DFT results

Calculations on rhombohedral ScB4P5 in R3m, no. 160 with DFT (PBEsol) yield a density of states within about 0.2 eV of the Fermi level of 0.345 states/eV per atom.

With LDA+U, we obtain for tetragonal PbFe2SnO6 in P4/mmm, no. 123 (1.5 GPa) a density of states within about 0.2 eV of the Fermi level of 0.279 states/eV per atom, a spin polarisation near the Fermi level of 70.24 % and a largest spin moment on one atom of 3.751 μB.

With DFT (LDA), we obtain for IrTe2 in P-3m1 a density of states within about 0.2 eV of the Fermi level of 0.581 states/eV per atom and a mean Fermi velocity of 5.942 10⁵ m/s.

Calculations on rhombohedral RuIr in R-3m, no. 166 (shear strain of +1.2% between the [0001] and [1-100] directions) with LAK yield a density of states within about 0.2 eV of the Fermi level of 0.918 states/eV per atom, a mean Fermi velocity of 6.909 10⁵ m/s, an energy relative to the unstrained cell of 1.296 meV/atom and a shear stress of 2.400 GPa.